Calculated properties

When SrCaAl2Si2O8F2 (C2, no. 5) ((010) plane strained biaxially by -1.5%) is calculated with PBEsol, the atomic volume is 10.8 Å³/atom.
When Ti3W3Al2C4 (P-3m1, no. 164) is calculated with r²SCAN, the calculated density is 8.838 g/cm³, the average nearest-neighbor distance ⟨dNN⟩ is 2.225 Å, the lattice parameter a is 3.054 Å, the lattice parameter c is 18.54 Å and the mean distance between the W site and its first-shell neighbors is 2.146 Å.
When Hf2TiFe6Sn3 (Immm, no. 71) is calculated with r²SCAN, the atomic volume is 14.2 Å³/atom.
When HfScCu (P4/nmm) is calculated with PBEsol, the resistivity ρ at 300 K is 56.5 uOhm cm.
When TaAgAl (I4mm, no. 107) is calculated with r²SCAN, the calculated VBM–CBM gap is 0.00 eV.
When BaPbLu4O8 (Amm2, no. 38) is calculated with r²SCAN (remark: doubtful: the cell and its end members may not have kept one structure), the mixing energy relative to BaLu2O4 and PbLu2O4 in the Cmcm structure is 0.308 meV atom⁻¹.
We ran optPBE-vdW on V5Ir (Cmmm, no. 65) and found that its density of states within about 0.2 eV of the Fermi energy is 0.686 states/eV per atom.
We ran PBEsol on Ga6AsSb5 (Pmm2, no. 25) and found that its enthalpy of formation is -0.14 eV/atom.